Simulation summary

According to r2SCAN, RhPt$_5$Zn$_4$ [P4/mmm] has an avg. Bader charge (Rh) of 0.24 e, an avg. Bader charge (Pt) of -0.58 e and an avg. Bader charge (Zn) of 0.66 e. According to r2SCAN, Ag$_5$Br$_2$F$_5$ [P-1] has an avg. Bader charge (Ag) of 0.84 e, an avg. Bader charge (Br) of -0.33 e and an avg. Bader charge (F) of -0.71 e. According to r2SCAN, Sc$_6$Co$_2$Cu [Immm] has an avg. Bader charge (Sc) of 1.16 e, an avg. Bader charge (Co) of -2.32 e and an avg. Bader charge (Cu) of -2.33 e. According to r2SCAN, Ta$_3$Nb$_2$Ru [Imma] has an avg. Bader charge (Ta) of 0.37 e, an avg. Bader charge (Nb) of 0.14 e and an avg. Bader charge (Ru) of -1.40 e. According to r2SCAN, PbGaO(BO$_3$) [Pnma] has an avg. Bader charge (Pb) of 1.38 e, an avg. Bader charge (Ga) of 2.03 e, an avg. Bader charge (B) of 2.40 e and an avg. Bader charge (O) of -1.45 e. At the r2SCAN level, CsAuC$_2$ [P4/mmm] shows an avg. Bader charge (Cs) of 0.85 e, an avg. Bader charge (Au) of 0.12 e and an avg. Bader charge (C) of -0.48 e. At the r2SCAN level, Rb$_2$Li$_2$ThO$_4$ [C2/m] shows an avg. Bader charge (Rb) of 0.81 e, an avg. Bader charge (Li) of 0.88 e, an avg. Bader charge (Th) of 2.61 e and an avg. Bader charge (O) of -1.50 e. At the r²SCAN+rVV10 level, Cs$_2$AgCl$_5$ [I4mm] shows an avg. Bader charge (Cs) of 0.87 e, an avg. Bader charge (Ag) of 0.87 e and an avg. Bader charge (Cl) of -0.52 e.